We ran r2SCAN+rVV10 on glassy Sn0.64Ga0.27Mg0.09O1.775 (remark: a learned potential made the glass; this method failed its lab check; its conductivities tend to be low) and found that its thermal conductivity (Allen-Feldman, 600 K) is 0.949 W/mK.

When amorphous Al57Si23Mg20 oxide is calculated with r2SCAN+rVV10 (remark: a learned potential made the glass; this method failed its lab check; its conductivities tend to be low), the thermal conductivity (Allen-Feldman, 100 K) is 0.530 W/mK, the thermal conductivity (Allen-Feldman, 150 K) is 0.809 W/mK, the thermal conductivity (Allen-Feldman, 200 K) is 1.02 W/mK, the thermal conductivity (Allen-Feldman, 250 K) is 1.16 W/mK, the thermal conductivity (Allen-Feldman, 400 K) is 1.41 W/mK and the thermal conductivity (Allen-Feldman, 500 K) is 1.49 W/mK.

When glassy Ti0.6Nb0.26Hf0.14O2.13 is calculated with r2SCAN+rVV10 (remark: a learned potential made the glass; this method failed its lab check; its conductivities tend to be low), the thermal conductivity (Allen-Feldman, 600 K) is 1.17 W/mK.

We ran r2SCAN+rVV10 on glassy Zn0.49Ga0.25Zr0.2In0.06O1.355 (remark: a learned potential made the glass; this method failed its lab check; its conductivities tend to be low) and found that its thermal conductivity (Allen-Feldman, 600 K) is 0.947 W/mK.

When glassy Sn0.07Te0.62S0.31 is calculated with r2SCAN+rVV10 (remark: a learned potential made the glass; this method failed its lab check; its conductivities tend to be low), the thermal conductivity (Allen-Feldman, 100 K) is 0.135 W/mK, the thermal conductivity (Allen-Feldman, 150 K) is 0.140 W/mK, the thermal conductivity (Allen-Feldman, 200 K) is 0.143 W/mK, the thermal conductivity (Allen-Feldman, 250 K) is 0.144 W/mK, the thermal conductivity (Allen-Feldman, 400 K) is 0.145 W/mK and the thermal conductivity (Allen-Feldman, 500 K) is 0.145 W/mK.

When glassy As0.17Se0.83 is calculated with r2SCAN+rVV10 (remark: a learned potential made the glass; this method failed its lab check; its conductivities tend to be low), the thermal conductivity (Allen-Feldman, 600 K) is 0.144 W/mK.

We ran r2SCAN+rVV10 on glassy 41.8Ta2O5·58.2HfO2 (remark: a learned potential made the glass; this method failed its lab check; its conductivities tend to be low) and found that its thermal conductivity (Allen-Feldman, 600 K) is 0.845 W/mK.

We ran r2SCAN+rVV10 on glassy Ge0.13Te0.52S0.35 (remark: a learned potential made the glass; this method failed its lab check; its conductivities tend to be low) and found that its thermal conductivity (Allen-Feldman, 600 K) is 0.134 W/mK.

We ran r2SCAN+rVV10 on amorphous Sn46Ga34In20 oxide (remark: a learned potential made the glass; this method failed its lab check; its conductivities tend to be low) and found that its thermal conductivity (Allen-Feldman, 100 K) is 0.438 W/mK, its thermal conductivity (Allen-Feldman, 150 K) is 0.587 W/mK, its thermal conductivity (Allen-Feldman, 200 K) is 0.692 W/mK, its thermal conductivity (Allen-Feldman, 250 K) is 0.765 W/mK, its thermal conductivity (Allen-Feldman, 400 K) is 0.882 W/mK and its thermal conductivity (Allen-Feldman, 500 K) is 0.917 W/mK.

When glassy HfAlOxNy (Hf:Al = 85:15, O:N = 78:22) is calculated with r2SCAN+rVV10 (remark: a learned potential made the glass; this method failed its lab check; its conductivities tend to be low), the thermal conductivity (Allen-Feldman, 600 K) is 0.974 W/mK.

We ran r2SCAN+rVV10 on glassy SiYMgAlOxNy (Si:Y:Mg:Al = 52:21:17:10, O:N = 80:20) (remark: a learned potential made the glass; this method failed its lab check; its conductivities tend to be low) and found that its thermal conductivity (Allen-Feldman, 600 K) is 1.15 W/mK.

We ran r2SCAN+rVV10 on glassy Si-N-H (30 at.% N and 17 at.% H, balance Si, mass density 2.178 g cm⁻³) (remark: a learned potential made the glass; this method failed its lab check; its conductivities tend to be low) and found that its thermal conductivity (Allen-Feldman, 100 K) is 0.346 W/mK, its thermal conductivity (Allen-Feldman, 150 K) is 0.491 W/mK, its thermal conductivity (Allen-Feldman, 200 K) is 0.588 W/mK, its thermal conductivity (Allen-Feldman, 250 K) is 0.654 W/mK, its thermal conductivity (Allen-Feldman, 400 K) is 0.760 W/mK and its thermal conductivity (Allen-Feldman, 500 K) is 0.793 W/mK.

We ran r2SCAN+rVV10 on glassy As0.19Sb0.5S0.31 (remark: a learned potential made the glass; this method failed its lab check; its conductivities tend to be low) and found that its thermal conductivity (Allen-Feldman, 100 K) is 0.154 W/mK, its thermal conductivity (Allen-Feldman, 150 K) is 0.165 W/mK, its thermal conductivity (Allen-Feldman, 200 K) is 0.170 W/mK, its thermal conductivity (Allen-Feldman, 250 K) is 0.172 W/mK, its thermal conductivity (Allen-Feldman, 400 K) is 0.175 W/mK and its thermal conductivity (Allen-Feldman, 500 K) is 0.176 W/mK.

We ran r2SCAN+rVV10 on glassy Zn0.77Sn0.23O1.23 (remark: a learned potential made the glass; this method failed its lab check; its conductivities tend to be low) and found that its thermal conductivity (Allen-Feldman, 100 K) is 0.468 W/mK, its thermal conductivity (Allen-Feldman, 150 K) is 0.601 W/mK, its thermal conductivity (Allen-Feldman, 200 K) is 0.689 W/mK, its thermal conductivity (Allen-Feldman, 250 K) is 0.749 W/mK, its thermal conductivity (Allen-Feldman, 400 K) is 0.839 W/mK and its thermal conductivity (Allen-Feldman, 500 K) is 0.866 W/mK.

When amorphous Al56Hf44 oxynitride with 13% N is calculated with r2SCAN+rVV10 (remark: a learned potential made the glass; this method failed its lab check; its conductivities tend to be low), the thermal conductivity (Allen-Feldman, 100 K) is 0.366 W/mK, the thermal conductivity (Allen-Feldman, 150 K) is 0.548 W/mK, the thermal conductivity (Allen-Feldman, 200 K) is 0.696 W/mK, the thermal conductivity (Allen-Feldman, 250 K) is 0.810 W/mK, the thermal conductivity (Allen-Feldman, 400 K) is 1.01 W/mK and the thermal conductivity (Allen-Feldman, 500 K) is 1.07 W/mK.

We ran r2SCAN+rVV10 on glassy Ge0.21Te0.51Se0.28 (remark: a learned potential made the glass; this method failed its lab check; its conductivities tend to be low) and found that its thermal conductivity (Allen-Feldman, 100 K) is 0.117 W/mK, its thermal conductivity (Allen-Feldman, 150 K) is 0.121 W/mK, its thermal conductivity (Allen-Feldman, 200 K) is 0.123 W/mK, its thermal conductivity (Allen-Feldman, 250 K) is 0.124 W/mK, its thermal conductivity (Allen-Feldman, 400 K) is 0.125 W/mK and its thermal conductivity (Allen-Feldman, 500 K) is 0.125 W/mK.

When glassy ZrLaHfOxNy (Zr:La:Hf = 37:36:27, O:N = 70:30) is calculated with r2SCAN+rVV10 (remark: a learned potential made the glass; this method failed its lab check; its conductivities tend to be low), the thermal conductivity (Allen-Feldman, 600 K) is 0.872 W/mK.

We ran r2SCAN+rVV10 on glassy Ta–O (28.6 at.% Ta and 71.4 at.% O) (remark: a learned potential made the glass; this method failed its lab check; its conductivities tend to be low) and found that its thermal conductivity (Allen-Feldman, 600 K) is 0.813 W/mK.

When glassy Si-H (21 at.% H, balance Si, mass density 2.191 g cm⁻³) is calculated with r2SCAN+rVV10 (remark: a learned potential made the glass; this method failed its lab check; its conductivities tend to be low), the thermal conductivity (Allen-Feldman, 600 K) is 0.676 W/mK.

When glassy SiCaOxNy (Si:Ca = 79:21, O:N = 68:32) is calculated with r2SCAN+rVV10 (remark: a learned potential made the glass; this method failed its lab check; its conductivities tend to be low), the thermal conductivity (Allen-Feldman, 100 K) is 0.432 W/mK, the thermal conductivity (Allen-Feldman, 150 K) is 0.627 W/mK, the thermal conductivity (Allen-Feldman, 200 K) is 0.766 W/mK, the thermal conductivity (Allen-Feldman, 250 K) is 0.867 W/mK, the thermal conductivity (Allen-Feldman, 400 K) is 1.04 W/mK and the thermal conductivity (Allen-Feldman, 500 K) is 1.11 W/mK.

When amorphous Al76Zr24 oxynitride with 40% N is calculated with r2SCAN+rVV10 (remark: a learned potential made the glass; this method failed its lab check; its conductivities tend to be low), the thermal conductivity (Allen-Feldman, 100 K) is 0.464 W/mK, the thermal conductivity (Allen-Feldman, 150 K) is 0.721 W/mK, the thermal conductivity (Allen-Feldman, 200 K) is 0.919 W/mK, the thermal conductivity (Allen-Feldman, 250 K) is 1.07 W/mK, the thermal conductivity (Allen-Feldman, 400 K) is 1.31 W/mK and the thermal conductivity (Allen-Feldman, 500 K) is 1.39 W/mK.

We ran r2SCAN+rVV10 on amorphous Si29In20Te51 (remark: a learned potential made the glass; this method failed its lab check; its conductivities tend to be low) and found that its thermal conductivity (Allen-Feldman, 600 K) is 0.130 W/mK.

When amorphous Al68Lu32 oxide is calculated with r2SCAN+rVV10 (remark: a learned potential made the glass; this method failed its lab check; its conductivities tend to be low), the thermal conductivity (Allen-Feldman, 100 K) is 0.381 W/mK, the thermal conductivity (Allen-Feldman, 150 K) is 0.575 W/mK, the thermal conductivity (Allen-Feldman, 200 K) is 0.726 W/mK, the thermal conductivity (Allen-Feldman, 250 K) is 0.838 W/mK, the thermal conductivity (Allen-Feldman, 400 K) is 1.03 W/mK and the thermal conductivity (Allen-Feldman, 500 K) is 1.09 W/mK.

We ran r2SCAN+rVV10 on glassy Sn0.42Si0.24Zr0.2In0.14O1.93 (remark: a learned potential made the glass; this method failed its lab check; its conductivities tend to be low) and found that its thermal conductivity (Allen-Feldman, 100 K) is 0.404 W/mK, its thermal conductivity (Allen-Feldman, 150 K) is 0.542 W/mK, its thermal conductivity (Allen-Feldman, 200 K) is 0.638 W/mK, its thermal conductivity (Allen-Feldman, 250 K) is 0.706 W/mK, its thermal conductivity (Allen-Feldman, 400 K) is 0.812 W/mK and its thermal conductivity (Allen-Feldman, 500 K) is 0.846 W/mK.

When glassy Sn0.59Al0.22W0.19O2.08 is calculated with r2SCAN+rVV10 (remark: a learned potential made the glass; this method failed its lab check; its conductivities tend to be low), the thermal conductivity (Allen-Feldman, 600 K) is 0.831 W/mK.

When glassy Zr0.54Ta0.27Ti0.19O2.135 is calculated with r2SCAN+rVV10 (remark: a learned potential made the glass; this method failed its lab check; its conductivities tend to be low), the thermal conductivity (Allen-Feldman, 100 K) is 0.431 W/mK, the thermal conductivity (Allen-Feldman, 150 K) is 0.611 W/mK, the thermal conductivity (Allen-Feldman, 200 K) is 0.744 W/mK, the thermal conductivity (Allen-Feldman, 250 K) is 0.841 W/mK, the thermal conductivity (Allen-Feldman, 400 K) is 0.998 W/mK and the thermal conductivity (Allen-Feldman, 500 K) is 1.05 W/mK.

When glassy SiOxNy (O:N = 34:66) is calculated with r2SCAN+rVV10 (remark: a learned potential made the glass; this method failed its lab check; its conductivities tend to be low), the thermal conductivity (Allen-Feldman, 600 K) is 1.65 W/mK.

We ran r2SCAN+rVV10 on amorphous Bi39Ta37Zr24 oxide (remark: a learned potential made the glass; this method failed its lab check; its conductivities tend to be low) and found that its thermal conductivity (Allen-Feldman, 600 K) is 0.773 W/mK.

We ran r2SCAN+rVV10 on glassy Ge0.19Sb0.28Te0.32Se0.21 (remark: a learned potential made the glass; this method failed its lab check; its conductivities tend to be low) and found that its thermal conductivity (Allen-Feldman, 100 K) is 0.147 W/mK, its thermal conductivity (Allen-Feldman, 150 K) is 0.153 W/mK, its thermal conductivity (Allen-Feldman, 200 K) is 0.156 W/mK, its thermal conductivity (Allen-Feldman, 250 K) is 0.157 W/mK, its thermal conductivity (Allen-Feldman, 400 K) is 0.159 W/mK and its thermal conductivity (Allen-Feldman, 500 K) is 0.159 W/mK.

We ran r2SCAN+rVV10 on glassy Si0.92Zr0.08O2 (remark: a learned potential made the glass; this method failed its lab check; its conductivities tend to be low) and found that its thermal conductivity (Allen-Feldman, 600 K) is 1.06 W/mK.

When glassy Al0.53Ba0.47O1.265 is calculated with r2SCAN+rVV10 (remark: a learned potential made the glass; this method failed its lab check; its conductivities tend to be low), the thermal conductivity (Allen-Feldman, 600 K) is 0.681 W/mK.

We ran r2SCAN+rVV10 on glassy HfZrYOxNy (Hf:Zr:Y = 76:17:7, O:N = 53:47) (remark: a learned potential made the glass; this method failed its lab check; its conductivities tend to be low) and found that its thermal conductivity (Allen-Feldman, 600 K) is 0.959 W/mK.